Relaxed structures from a DFT study of Mo((CH3)3CN)2(N(CH3)2)2 adsorbed on Mo(110) precovered with 4.6 CO per nm²

They can include metastable forms and reference structures, such as a clean host or a free molecule. Learned potentials proposed many of the starting structures, and made any amorphous part.

A slab (C20H30Mo101N4O8), relaxed in rev-vdW-DF2 with the first 50 atoms held:
163
Lattice="13.6343 0 0 -4.5448 12.8545 0 0 0 25" pbc="T T F"
Mo 0 0 6
Mo 2.727 0 6
Mo 5.454 0 6
Mo 8.181 0 6
Mo 10.907 0 6
Mo -0.909 2.571 6
Mo 1.818 2.571 6
Mo 4.545 2.571 6
Mo 7.272 2.571 6
Mo 9.998 2.571 6
Mo -1.818 5.142 6
Mo 0.909 5.142 6
Mo 3.636 5.142 6
Mo 6.363 5.142 6
Mo 9.089 5.142 6
Mo -2.727 7.713 6
Mo 0 7.713 6
Mo 2.727 7.713 6
Mo 5.454 7.713 6
Mo 8.181 7.713 6
Mo -3.636 10.284 6
Mo -0.909 10.284 6
Mo 1.818 10.284 6
Mo 4.545 10.284 6
Mo 7.272 10.284 6
Mo 0.909 1.286 8.226
Mo 3.636 1.286 8.226
Mo 6.363 1.286 8.226
Mo 9.089 1.286 8.226
Mo 11.816 1.286 8.226
Mo 0 3.856 8.226
Mo 2.727 3.856 8.226
Mo 5.454 3.856 8.226
Mo 8.181 3.856 8.226
Mo 10.907 3.856 8.226
Mo -0.909 6.427 8.226
Mo 1.818 6.427 8.226
Mo 4.545 6.427 8.226
Mo 7.272 6.427 8.226
Mo 9.999 6.427 8.226
Mo -1.818 8.998 8.226
Mo 0.909 8.998 8.226
Mo 3.636 8.998 8.226
Mo 6.363 8.998 8.226
Mo 9.089 8.998 8.226
Mo -2.727 11.569 8.226
Mo 0 11.569 8.226
Mo 2.727 11.569 8.226
Mo 5.454 11.569 8.226
Mo 8.181 11.569 8.226
Mo 8.172 0.003 10.433
Mo -0.894 2.537 10.424
Mo 1.827 2.55 10.402
Mo 10.018 2.6 10.436
Mo 9.056 5.149 10.449
Mo 8.165 7.718 10.413
Mo 10.879 7.728 10.421
Mo -0.937 10.316 10.448
Mo 1.795 10.251 10.438
Mo 9.988 10.285 10.419
Mo 2.725 0.012 10.452
Mo 10.886 0.032 10.464
Mo 4.596 2.57 10.466
Mo 7.309 2.559 10.468
Mo -1.814 5.15 10.475
Mo 0.935 5.124 10.459
Mo 3.638 5.148 10.466
Mo 6.339 5.136 10.451
Mo 0 7.71 10.472
Mo 2.755 7.691 10.454
Mo 5.467 7.73 10.45
Mo 4.511 10.291 10.467
Mo 7.236 10.309 10.5
Mo 0.922 12.83 10.484
Mo 9.09 12.821 10.452
Mo 10.937 3.884 12.501
Mo 0.886 8.973 12.513
Mo 11.857 1.286 12.578
Mo 5.488 3.796 12.592
Mo 8.135 3.873 12.589
Mo -0.946 6.449 12.58
Mo 1.789 6.441 12.641
Mo -1.847 9.022 12.649
Mo 3.666 8.966 12.593
Mo 6.358 9.035 12.643
Mo 0.002 11.579 12.588
Mo 8.187 11.58 12.614
Mo 3.636 1.236 12.687
Mo 9.128 1.331 12.66
Mo 0.931 1.352 12.689
Mo 0.075 3.908 12.685
Mo 2.822 3.867 12.684
Mo 4.56 6.444 12.703
Mo 9.964 6.448 12.678
Mo 7.229 6.469 12.651
Mo 9.055 9.028 12.658
Mo 2.692 11.518 12.672
Mo -2.796 11.564 12.665
Mo 5.42 11.619 12.92
Mo 6.424 1.258 13.017
C 2.732 0.089 14.053
C 3.776 4.906 14.084
C 0.604 5.21 14.116
C 10.908 5.8 14.322
C -0.974 8.474 14.371
C 0.383 1.937 14.535
C 7.731 6.211 14.594
C 9.605 8.843 14.601
H 11.387 0.857 14.811
N 9.469 1.763 14.792
O 4.274 5.768 14.838
H 3.951 9.534 14.76
N 2.45 11.043 14.816
O -2.293 12.079 14.824
Mo 3.713 12.81 14.762
H 7.898 3.182 14.87
H 9.576 3.878 14.9
O 1.07 6.002 14.925
N 5.402 11.638 14.895
N 6.571 1.172 14.969
H 11.381 2.675 14.977
H 2.239 8.923 14.98
H 6.71 9.228 15.007
H 8.12 11.356 15.022
H 0.608 12.067 14.989
H 0.491 10.266 15.102
C 10.858 1.733 15.241
C 8.931 3.046 15.236
C 2.957 9.733 15.225
H 5.73 3.629 15.317
O 11.264 5.52 15.416
C 1.092 11.151 15.361
O -0.628 8.268 15.477
H 3.895 1.7 15.673
O 0.178 2.106 15.677
O 7.908 6.084 15.741
O 9.79 8.788 15.751
C 6.265 9.553 15.975
C 6.191 11.092 16.03
C 7.651 11.588 16.004
H 5.299 9.057 16.11
H 7.758 12.658 16.203
H 10.947 1.637 16.341
C 5.995 1.677 16.258
H 8.9 3.129 16.339
C 5.974 3.223 16.313
H 3.126 9.668 16.319
H 4.364 0.177 16.473
C 4.525 1.258 16.458
H 1.099 11.203 16.468
H 6.914 3.67 16.649
H 6.95 9.179 16.75
H 8.246 11.044 16.751
H 5.184 3.564 16.996
H 7.908 1.4 17.295
C 5.529 11.529 17.347
H 6.783 0.011 17.445
C 6.849 1.111 17.405
H 4.184 1.655 17.426
H 4.496 11.152 17.411
H 5.507 12.628 17.426
H 6.082 11.142 18.216
H 6.505 1.496 18.377

A slab (C20H30Mo101N4O8), relaxed in rev-vdW-DF2 with the first 50 atoms held:
163
Lattice="13.6343 0 0 -4.5448 12.8545 0 0 0 25" pbc="T T F"
Mo 0 0 6
Mo 2.727 0 6
Mo 5.454 0 6
Mo 8.181 0 6
Mo 10.907 0 6
Mo -0.909 2.571 6
Mo 1.818 2.571 6
Mo 4.545 2.571 6
Mo 7.272 2.571 6
Mo 9.998 2.571 6
Mo -1.818 5.142 6
Mo 0.909 5.142 6
Mo 3.636 5.142 6
Mo 6.363 5.142 6
Mo 9.089 5.142 6
Mo -2.727 7.713 6
Mo 0 7.713 6
Mo 2.727 7.713 6
Mo 5.454 7.713 6
Mo 8.181 7.713 6
Mo -3.636 10.284 6
Mo -0.909 10.284 6
Mo 1.818 10.284 6
Mo 4.545 10.284 6
Mo 7.272 10.284 6
Mo 0.909 1.286 8.226
Mo 3.636 1.286 8.226
Mo 6.363 1.286 8.226
Mo 9.089 1.286 8.226
Mo 11.816 1.286 8.226
Mo 0 3.856 8.226
Mo 2.727 3.856 8.226
Mo 5.454 3.856 8.226
Mo 8.181 3.856 8.226
Mo 10.907 3.856 8.226
Mo -0.909 6.427 8.226
Mo 1.818 6.427 8.226
Mo 4.545 6.427 8.226
Mo 7.272 6.427 8.226
Mo 9.999 6.427 8.226
Mo -1.818 8.998 8.226
Mo 0.909 8.998 8.226
Mo 3.636 8.998 8.226
Mo 6.363 8.998 8.226
Mo 9.089 8.998 8.226
Mo -2.727 11.569 8.226
Mo 0 11.569 8.226
Mo 2.727 11.569 8.226
Mo 5.454 11.569 8.226
Mo 8.181 11.569 8.226
Mo 8.172 0.003 10.433
Mo 1.826 2.562 10.41
Mo 10.024 2.599 10.439
Mo 6.341 5.134 10.449
Mo 9.058 5.15 10.445
Mo 2.765 7.702 10.426
Mo 5.466 7.731 10.447
Mo 8.165 7.718 10.414
Mo 10.88 7.733 10.42
Mo 1.793 10.253 10.436
Mo 9.985 10.286 10.416
Mo 2.722 0.017 10.45
Mo 10.89 0.035 10.464
Mo -0.877 2.549 10.455
Mo 4.596 2.567 10.464
Mo 7.311 2.558 10.468
Mo -1.814 5.146 10.471
Mo 0.929 5.116 10.466
Mo 3.642 5.15 10.465
Mo 0 7.71 10.473
Mo -0.938 10.318 10.451
Mo 4.512 10.296 10.468
Mo 7.235 10.307 10.501
Mo 0.921 12.828 10.483
Mo 9.088 12.822 10.458
Mo 10.939 3.889 12.504
Mo 0.891 8.967 12.51
Mo 11.843 1.266 12.593
Mo 5.488 3.792 12.586
Mo 8.138 3.87 12.588
Mo -0.95 6.466 12.57
Mo 7.224 6.466 12.644
Mo 3.651 8.945 12.585
Mo 6.358 9.031 12.645
Mo -0.004 11.579 12.585
Mo 8.185 11.575 12.615
Mo 3.642 1.24 12.686
Mo 0.934 1.332 12.695
Mo 9.127 1.326 12.66
Mo 0.022 3.849 12.689
Mo 2.841 3.866 12.682
Mo 1.748 6.371 12.67
Mo 4.541 6.449 12.699
Mo 9.966 6.446 12.669
Mo -1.852 9.028 12.653
Mo 9.054 9.026 12.658
Mo 2.686 11.515 12.671
Mo -2.795 11.553 12.67
Mo 5.409 11.608 12.921
Mo 6.422 1.252 13.01
C 2.735 0.084 14.046
C 3.709 4.959 14.109
C 0.727 5.449 14.117
C -0.922 8.428 14.329
C 10.854 5.831 14.354
C 0.376 1.74 14.579
C 7.711 6.215 14.593
C 9.623 8.848 14.597
H 11.376 0.827 14.815
N 9.47 1.752 14.793
O 4.283 5.789 14.842
H 3.922 9.531 14.763
N 2.43 11.047 14.814
O -2.267 12.056 14.814
Mo 3.703 12.807 14.762
H 7.91 3.183 14.859
H 9.594 3.865 14.9
O 0.16 4.66 14.872
N 5.386 11.622 14.895
N 6.569 1.174 14.964
H 11.392 2.648 14.973
H 2.212 8.931 14.995
H 6.726 9.22 14.989
H 8.099 11.365 15.034
H 0.595 12.083 14.991
H 0.465 10.283 15.107
C 10.858 1.712 15.24
C 8.94 3.039 15.233
C 2.933 9.738 15.233
H 5.73 3.632 15.289
O -0.53 8.191 15.418
C 1.074 11.164 15.363
O 11.166 5.587 15.465
H 3.891 1.708 15.658
O 0.172 1.849 15.724
O 7.883 6.094 15.741
O 9.818 8.797 15.746
C 6.252 9.526 15.95
C 6.169 11.062 16.028
C 7.625 11.566 16.02
H 5.288 9.019 16.053
C 5.991 1.689 16.249
H 7.723 12.632 16.248
H 10.95 1.618 16.341
H 8.901 3.124 16.335
C 5.973 3.235 16.289
H 3.107 9.684 16.326
H 4.357 0.194 16.478
C 4.52 1.275 16.45
H 1.086 11.218 16.469
H 6.914 3.683 16.622
H 6.922 9.143 16.734
H 8.221 11.007 16.756
H 5.183 3.584 16.969
H 7.901 1.414 17.294
C 5.497 11.481 17.346
H 6.771 0.03 17.449
C 6.841 1.13 17.402
H 4.176 1.685 17.412
H 4.465 11.101 17.401
H 5.471 12.579 17.435
H 6.047 11.088 18.213
H 6.495 1.522 18.37

A slab (C20H30Mo101N4O8), relaxed in rev-vdW-DF2 with the first 50 atoms held:
163
Lattice="13.6343 0 0 -4.5448 12.8545 0 0 0 25" pbc="T T F"
Mo 0 0 6
Mo 2.727 0 6
Mo 5.454 0 6
Mo 8.181 0 6
Mo 10.907 0 6
Mo -0.909 2.571 6
Mo 1.818 2.571 6
Mo 4.545 2.571 6
Mo 7.272 2.571 6
Mo 9.998 2.571 6
Mo -1.818 5.142 6
Mo 0.909 5.142 6
Mo 3.636 5.142 6
Mo 6.363 5.142 6
Mo 9.089 5.142 6
Mo -2.727 7.713 6
Mo 0 7.713 6
Mo 2.727 7.713 6
Mo 5.454 7.713 6
Mo 8.181 7.713 6
Mo -3.636 10.284 6
Mo -0.909 10.284 6
Mo 1.818 10.284 6
Mo 4.545 10.284 6
Mo 7.272 10.284 6
Mo 0.909 1.286 8.226
Mo 3.636 1.286 8.226
Mo 6.363 1.286 8.226
Mo 9.089 1.286 8.226
Mo 11.816 1.286 8.226
Mo 0 3.856 8.226
Mo 2.727 3.856 8.226
Mo 5.454 3.856 8.226
Mo 8.181 3.856 8.226
Mo 10.907 3.856 8.226
Mo -0.909 6.427 8.226
Mo 1.818 6.427 8.226
Mo 4.545 6.427 8.226
Mo 7.272 6.427 8.226
Mo 9.999 6.427 8.226
Mo -1.818 8.998 8.226
Mo 0.909 8.998 8.226
Mo 3.636 8.998 8.226
Mo 6.363 8.998 8.226
Mo 9.089 8.998 8.226
Mo -2.727 11.569 8.226
Mo 0 11.569 8.226
Mo 2.727 11.569 8.226
Mo 5.454 11.569 8.226
Mo 8.181 11.569 8.226
Mo 8.177 0.001 10.433
Mo 1.828 2.593 10.449
Mo 10.005 2.575 10.389
Mo 12.727 2.557 10.445
Mo 0.897 5.146 10.425
Mo -1.795 5.15 10.444
Mo 2.744 7.715 10.428
Mo 8.164 7.71 10.414
Mo -3.618 10.308 10.44
Mo -0.919 10.297 10.443
Mo 1.796 10.269 10.427
Mo 2.724 0.008 10.473
Mo 10.887 0.027 10.471
Mo 4.58 2.504 10.451
Mo 7.307 2.566 10.475
Mo 3.656 5.122 10.469
Mo 6.36 5.137 10.453
Mo 9.083 5.146 10.465
Mo -0.006 7.717 10.456
Mo 5.454 7.722 10.477
Mo 10.879 7.702 10.468
Mo 4.51 10.297 10.46
Mo 7.247 10.302 10.524
Mo 0.928 12.831 10.469
Mo 9.066 12.84 10.454
Mo 0.908 8.959 12.511
Mo 3.665 1.295 12.601
Mo 11.82 1.272 12.588
Mo 2.761 3.826 12.566
Mo 5.488 3.865 12.637
Mo 8.206 3.871 12.599
Mo 10.955 3.917 12.566
Mo 7.28 6.444 12.647
Mo 9.968 6.409 12.601
Mo 1.844 6.46 12.64
Mo 3.641 9.036 12.591
Mo 6.318 9.05 12.602
Mo -2.738 11.553 12.619
Mo -0.049 11.581 12.599
Mo 8.138 11.575 12.629
Mo 0.884 1.259 12.685
Mo 9.135 1.369 12.684
Mo 0.036 3.832 12.679
Mo -0.906 6.435 12.688
Mo 4.518 6.529 12.653
Mo -1.801 8.991 12.68
Mo 2.694 11.541 12.655
Mo 9.075 8.986 12.764
Mo 6.41 1.268 12.963
Mo 5.385 11.62 12.977
C 5.845 5.252 13.98
C 11.818 4.927 14.062
C 8.713 7.684 14.284
C 10.064 9.981 14.261
C 1.002 3.393 14.403
C -0.852 8.457 14.37
C 1.21 0.48 14.501
C 2.517 6.375 14.546
O 5.899 6.392 14.542
H 0.273 10.526 14.514
Mo 8.185 0.009 14.769
N 9.459 1.763 14.835
H 3.74 9.557 14.839
N 2.307 11.125 14.786
H 11.354 0.788 14.862
N 6.503 1.203 14.938
O -1.312 5.719 14.872
N 5.282 11.628 14.938
H 0.559 12.284 14.925
H 7.923 3.224 15.001
H 2.005 9.02 14.963
H 6.542 9.214 15.034
H 3.903 1.918 15.096
H 11.4 2.583 15.142
H 9.616 3.868 15.118
C 0.893 11.259 15.109
H 7.92 11.414 15.136
C 2.735 9.804 15.244
C 10.839 1.651 15.331
C 8.942 3.029 15.375
O 8.682 7.222 15.382
O -3.26 10.246 15.382
O 1.416 3.351 15.504
O -0.451 8.373 15.475
O 1.317 0.22 15.639
H 5.671 3.715 15.698
O 2.836 6.367 15.671
H 3.918 0.334 15.949
C 4.238 1.379 16.008
C 6.066 9.501 15.995
H 5.093 9.005 16.075
C 6.002 11.037 16.098
C 7.464 11.52 16.141
C 5.756 1.583 16.182
H 0.645 10.982 16.151
H 2.828 9.75 16.347
H 10.861 1.471 16.423
H 8.886 2.993 16.48
H 7.572 12.561 16.462
C 5.921 3.072 16.553
H 3.69 1.833 16.846
H 6.716 9.095 16.784
H 8.059 10.893 16.818
H 6.928 3.313 16.907
H 1.618 12.525 17.206
C 6.308 0.749 17.352
H 5.22 3.308 17.366
H 4.251 11.07 17.413
C 5.285 11.448 17.392
H 7.387 0.948 17.48
H 5.259 12.546 17.489
H 5.814 1.03 18.294
H 5.807 11.049 18.275

A slab (C20H30Mo101N4O8), relaxed in rev-vdW-DF2 with the first 50 atoms held:
163
Lattice="13.6343 0 0 -4.5448 12.8545 0 0 0 25" pbc="T T F"
Mo 0 0 6
Mo 2.727 0 6
Mo 5.454 0 6
Mo 8.181 0 6
Mo 10.907 0 6
Mo -0.909 2.571 6
Mo 1.818 2.571 6
Mo 4.545 2.571 6
Mo 7.272 2.571 6
Mo 9.998 2.571 6
Mo -1.818 5.142 6
Mo 0.909 5.142 6
Mo 3.636 5.142 6
Mo 6.363 5.142 6
Mo 9.089 5.142 6
Mo -2.727 7.713 6
Mo 0 7.713 6
Mo 2.727 7.713 6
Mo 5.454 7.713 6
Mo 8.181 7.713 6
Mo -3.636 10.284 6
Mo -0.909 10.284 6
Mo 1.818 10.284 6
Mo 4.545 10.284 6
Mo 7.272 10.284 6
Mo 0.909 1.286 8.226
Mo 3.636 1.286 8.226
Mo 6.363 1.286 8.226
Mo 9.089 1.286 8.226
Mo 11.816 1.286 8.226
Mo 0 3.856 8.226
Mo 2.727 3.856 8.226
Mo 5.454 3.856 8.226
Mo 8.181 3.856 8.226
Mo 10.907 3.856 8.226
Mo -0.909 6.427 8.226
Mo 1.818 6.427 8.226
Mo 4.545 6.427 8.226
Mo 7.272 6.427 8.226
Mo 9.999 6.427 8.226
Mo -1.818 8.998 8.226
Mo 0.909 8.998 8.226
Mo 3.636 8.998 8.226
Mo 6.363 8.998 8.226
Mo 9.089 8.998 8.226
Mo -2.727 11.569 8.226
Mo 0 11.569 8.226
Mo 2.727 11.569 8.226
Mo 5.454 11.569 8.226
Mo 8.181 11.569 8.226
Mo 2.722 0.016 10.45
Mo 12.73 2.54 10.436
Mo 1.825 2.559 10.412
Mo 10.002 2.579 10.391
Mo 6.341 5.135 10.449
Mo 8.157 7.722 10.402
Mo 10.875 7.715 10.447
Mo -0.939 10.314 10.449
Mo 1.793 10.25 10.434
Mo 9.988 10.287 10.42
Mo 3.624 12.851 10.439
Mo 10.885 0.034 10.468
Mo 4.595 2.571 10.464
Mo 7.312 2.56 10.468
Mo -1.786 5.148 10.452
Mo 0.932 5.12 10.463
Mo 3.638 5.148 10.47
Mo 9.079 5.152 10.472
Mo -0.006 7.712 10.471
Mo 2.755 7.695 10.451
Mo 5.469 7.727 10.451
Mo 4.513 10.289 10.467
Mo 7.236 10.308 10.501
Mo 0.92 12.832 10.484
Mo 9.09 12.822 10.451
Mo 10.971 3.941 12.548
Mo 0.883 8.976 12.518
Mo 11.855 1.299 12.578
Mo 5.499 3.788 12.588
Mo 8.152 3.865 12.588
Mo -0.944 6.454 12.598
Mo 1.804 6.463 12.619
Mo 7.242 6.465 12.643
Mo 9.972 6.466 12.589
Mo 3.668 8.97 12.587
Mo 6.357 9.031 12.645
Mo -0.005 11.576 12.582
Mo 8.184 11.579 12.611
Mo 3.638 1.237 12.688
Mo 0.925 1.347 12.691
Mo 9.141 1.351 12.67
Mo 0.09 3.92 12.725
Mo 2.818 3.874 12.701
Mo 4.569 6.436 12.702
Mo -1.85 9.004 12.662
Mo 9.065 9.027 12.655
Mo 2.69 11.512 12.668
Mo -2.795 11.566 12.661
Mo 5.418 11.617 12.917
Mo 6.425 1.256 13.017
C 2.725 0.089 14.047
C 3.861 4.857 14.078
C 0.805 5.153 14.137
C 11.303 5.096 14.19
C -0.926 8.405 14.34
C 0.378 1.885 14.551
C 7.804 6.17 14.56
C 9.646 8.908 14.592
H 3.923 9.514 14.749
H 11.38 0.813 14.836
N 9.468 1.732 14.812
O 4.321 5.732 14.84
N 2.433 11.031 14.812
O -2.28 12.069 14.819
Mo 3.707 12.796 14.759
H 7.921 3.18 14.908
N 5.394 11.616 14.889
N 6.565 1.16 14.967
O 1.222 5.962 14.951
H 2.209 8.911 14.979
H 6.761 9.224 14.957
H 8.109 11.383 15.031
H 0.602 12.072 14.982
H 11.376 2.615 15.091
H 9.601 3.83 15.082
H 0.46 10.271 15.064
C 2.932 9.718 15.219
C 10.847 1.669 15.297
C 8.928 2.995 15.321
H 5.798 3.629 15.344
O 11.398 5.561 15.286
C 1.07 11.144 15.344
O -0.543 8.204 15.438
H 3.888 1.73 15.65
O 0.176 2.043 15.693
O 8.054 6.04 15.695
O 9.845 8.86 15.74
C 6.27 9.512 15.916
H 5.307 8.999 15.998
C 6.178 11.047 16.018
C 7.634 11.557 16.022
C 5.981 1.653 16.259
C 5.985 3.199 16.341
H 3.109 9.651 16.311
H 7.731 12.616 16.276
H 4.318 0.181 16.424
C 4.501 1.259 16.433
H 10.895 1.511 16.393
H 8.832 2.981 16.422
H 1.063 11.176 16.452
H 6.917 3.622 16.729
H 6.931 9.118 16.702
H 8.231 10.979 16.742
H 5.17 3.542 16.993
H 7.875 1.305 17.314
C 5.501 11.438 17.341
C 6.806 1.049 17.408
H 4.156 1.643 17.404
H 4.472 11.048 17.388
H 2.161 12.806 17.435
H 5.465 12.533 17.451
H 6.053 11.033 18.202
H 6.464 1.435 18.38
